the V-Rh-In compound V2Rh2In (space group I4/mmm) was studied in vdW-DF-cx (remark: doubtful: the average over energy may be far from the value at the Fermi level itself, and can even change the other way), where its density of states N(E) averaged over approximately EF ± 0.4 eV equals 0.815 states/eV per atom.